- In2GaTeSe2 [P3m1], +1.6% uniaxial strain along [11-20], other dimensions held: rVV10 (remark: without LO-TO splitting) top zone-centre optical mode 235 1/cm
- YCu4Ag [F-43m], on the lattice of YPd4Ag: DFT-HSE06 (remark: without LO-TO splitting) top zone-centre optical mode 183 1/cm
- cubic ZrIrAuIn [F-43m, #216]: optB86b-vdW (remark: without LO-TO splitting) top zone-centre optical mode 162 1/cm
- hexagonal BaCuIn [P-6m2, #187]: DFT-HSE06 (remark: without LO-TO splitting) top zone-centre optical mode 124 1/cm
- tetragonal Ti3NbIn2 [P4/mmm, #123], at a pressure of 10 GPa: SOGGA11 (remark: without LO-TO splitting) top zone-centre optical mode 259 1/cm
- rhombohedral Mg2Pb3S5 [R-3m, #166], uniaxially strained by +2% along [1-100]: DFT-PBEsol (remark: without LO-TO splitting) top zone-centre optical mode 313 1/cm
- monoclinic La6As2SbBi3 [C2/m, #12], at a pressure of 3 GPa: DFT-PBEsol (remark: without LO-TO splitting) top zone-centre optical mode 159 1/cm
- trigonal PbZn3SSe3 [P3m1, #156], in the CdZn3SSe3 lattice: DFT-PBEsol (remark: without LO-TO splitting) top zone-centre optical mode 325 1/cm
- hexagonal LuCuGe [P6_3mc, #186]: DFT-HSE06 (remark: without LO-TO splitting) top zone-centre optical mode 222 1/cm
- tetragonal Sc2RhNi [P4/mmm, #123], in the Sc2RhPd lattice: DFT-r2SCAN (remark: without LO-TO splitting) top zone-centre optical mode 276 1/cm
- tetragonal Ba2Cu2CoO2S2 [I4/mmm, #139], at a pressure of 3 GPa: PET-OMat-S (machine-learned potential) (remark: doubtful: it relaxed to a cell whose proportions differ from the given one's by over 8%; without LO-TO splitting) top zone-centre optical mode 453 1/cm
- L12-ordered CoPt3, +3.6% [110]/[001] shear strain: DFT-r2SCAN (remark: without LO-TO splitting) top zone-centre optical mode 206 1/cm
- hexagonal Li5Pd [P-62m, #189]: DFT-r2SCAN (remark: without LO-TO splitting) top zone-centre optical mode 430 1/cm
- rhombohedral NbInO2 [R-3m, #166], in the VInO2 lattice: MACE-MPA-0 (machine-learned potential) (remark: without LO-TO splitting) top zone-centre optical mode 537 1/cm
- orthorhombic Hg4SSe2Te [Pmm2, #25]: DFT-r2SCAN (remark: without LO-TO splitting) top zone-centre optical mode 221 1/cm
- tetragonal CaMnRhP2 [I-4m2, #119], uniaxially strained by -0.5% along [100]: DFT-PBEsol (remark: without LO-TO splitting) top zone-centre optical mode 399 1/cm